First-principles data

* amorphous SiO2 with 4.1 OH per nm², reaction O-[C3H9Si]* + HfCp(OMe)3 → O-Hf(C5H5)(OMe)2* + [C3H9Si]OMe (HfCp(OMe)3 = (cyclopentadienyl)trimethoxohafnium) at a full inhibitor layer of (dimethylamino)trimethylsilane (bound by SiMe3(NMe2) + H* → SiC3H9* + C2H7N; 2.8 per nm²), less one molecule per cell,, 1.45 nm² cell, gas at 10 Pa: transition-state theory on optB88-vdW//r2SCAN+rVV10 (remark: not checked against measurements; an unconfirmed saddle; one patch of a glass that a learned potential made; the slab has a lower form; with estimated vibrations) log10(k/s⁻¹) from the adsorbed state at 250 °C -8.3
* amorphous Si3N4 with 4.3 NH2 and 4.3 NH per nm², reaction Mo(cht)(CO)3 → Mo(cht)(CO)2* + CO (Mo(cht)(CO)3 = tricarbonyl(cycloheptatriene)molybdenum) at a full inhibitor layer of acetylacetone (enol) (bound by Hacac + NH2* → C5H7O2* + NH3; 3.4 per nm²), less one molecule per cell,, 1.16 nm² cell, gas at 10 Pa: transition-state theory on HSE06-D3(BJ)//r2SCAN+rVV10 (remark: not checked against measurements; from a constrained structure, not a true saddle; its edge-sharing tetrahedra may be unusually reactive; one patch of a glass that a learned potential made; the slab has a lower form; with estimated vibrations) log10(k/s⁻¹) from the adsorbed state at 250 °C -17.4
* amorphous HfO2 with 6.7 OH per nm², reaction [C4H9S]* + HfCp2Cl2 → Cl* + [C4H9S]Hf(C5H5)2Cl (HfCp2Cl2 = dichlorobis(cyclopentadienyl)hafnium) at a full inhibitor layer of butanethiol (bound by BuSH + OH* → C4H9S* + H2O; 3.3 per nm²), less one molecule per cell,, 1.19 nm² cell, gas at 10 Pa: transition-state theory on optB88-vdW//r2SCAN+rVV10 (remark: not checked against measurements; from a constrained structure, not a true saddle; one patch of a glass that a learned potential made; the constraint may raise the top; the products lie above the transition state; with estimated vibrations) log10(k/s⁻¹) from the adsorbed state at 250 °C 4.0
* clean W(110), reaction HfCp(NMe2)3 → Hf(C5H5)(NMe2)2* + NMe2* (HfCp(NMe2)3 = (cyclopentadienyl)tris(dimethylamido)hafnium) at a full inhibitor layer of ethanethiol (bound by EtSH → C2H5S* + ½ H2; 6.1 per nm²), less one molecule per cell,, surface cell area 1.48 nm², p = 10 Pa: transition-state theory on rev-vdW-DF2//r2SCAN+rVV10 (remark: not checked against measurements; from a constrained structure, not a true saddle; the inhibitors move aside, over an unknown barrier; with estimated vibrations) log10(k/s⁻¹) from the adsorbed state at 250 °C -23.5